DFT results

formula, case, functional, remark, result
fcc Cu(111) / L10 TiAl(101) junction, "listed from the bottom up, matched at 18:7 surface cells, strained by up to 1%, each crystal's close-packed rows turned from the last one's by 19°", r²SCAN, an idealized interface, interlayer spacing (between the lower Cu and the upper TiAl) 2.23 Å; shortest Cu-Al distance (between the lower Cu and the upper TiAl) 2.38 Å; shortest Cu-Ti distance (between the lower Cu and the upper TiAl) 2.45 Å
"Al–CH2CHCH2 bond cleavage in adsorbed Al(CH2CHCH2), giving Al* + CH2CHCH2*, on Al/Co-terminated CoAl(110)", -, harmonic transition-state theory on optB88-vdW//rev-vdW-DF2, the same calculation in rev-vdW-DF2 missed its lab check on barriers, "log10 of the forward rate constant in s⁻¹ (200 °C) 5.5; log10 of the forward rate constant in s⁻¹ (300 °C) 6.9; log10 of the forward rate constant in s⁻¹ (400 °C) 8.0; log10 of the backward rate constant in s⁻¹ (300 °C, per site at unit coverages) 7.7"
O interstitial in amorphous In-Ga-Zn-O (In:Ga:Zn = 3:1:2), "at a site where it rests at charge 0 as a peroxide ion, with O bonded to Ga at 1.95 Å, Zn at 2.38 Å, and O bonded to Zn at 1.98 Å, In at 2.40 Å, In at 2.50 Å, Fermi level at the conduction band minimum, against ½O2", HISS, "a learned potential made the glass; not checked against measurements, and a related check on crystals missed; one site in one model", formation energy (charge 0) 0.39 eV
the gas-phase dissociative ionization e⁻ + WOCl4(C2H4) → WOCl3(C2H4)⁺ + Cl + 2 e⁻, -, B2GP-PLYP-D3(BJ)//ωB97X-D3(BJ), not checked against measurements, thermochemical threshold energy at 0 K 10.55 eV
amorphous Si3N4 with 4.3 NH2 and 4.3 NH per nm², "reaction RuO4 → RuO4* (in which the surface's Si-N bond parts) at a full inhibitor layer of pivalic acid (bound by tBuCOOH + NH2* → C5H9O2* + NH3; 3.4 per nm²), 1.16 nm² cell", HSE06-D3(BJ)//r2SCAN+rVV10, "not checked against measurements; a structure isn't fully relaxed; from a constrained structure, not a true saddle; its edge-sharing tetrahedra may be unusually reactive; one patch of a glass that a learned potential made; other bonds change too; the slab has a lower form", "transition-state energy (relative to the separated reactants) 2.42 eV; shift of the transition-state energy by the inhibitor (inhibited less uninhibited surface, each at its best site) 1.87 eV"
Σ83 (119)[1-10] symmetric tilt grain boundary in rock-salt MgO, -, PBEsol, "from thin grains and few k-points, so it can be tenths of an eV off; the two grains' band edges are offset, which narrows the gap", highest occupied level relative to the bulk valence band maximum 0.46 eV; lowest empty level relative to the bulk conduction band minimum -0.98 eV
polar o-ZrO2 co-doped with cation-site Al (6.25%) and anion-site F (3.12%), "stress-free, one quasi-random Zr30Al2O62F2 cell", HSE06 on r2SCAN+rVV10 geometries, not checked against measurements, calculated band gap (counting any defect levels) 5.57 eV
Fd-3m germanium host with thallium impurities at 3.12% occupancy of the Ge site (1.4×10²¹ cm⁻³), "periodic array of neutral dopants, at the undoped r2SCAN lattice, no spin-orbit coupling, conduction band edge taken at L", HSE06 on r2SCAN geometries, this method missed its lab check, rise of the absorption edge (undoped host with as many holes in jellium) 0.869 eV; optical effective mass (undoped host with as many holes in jellium) 0.317 m_e; unscreened plasma energy (undoped host with as many holes in jellium) 2.44 eV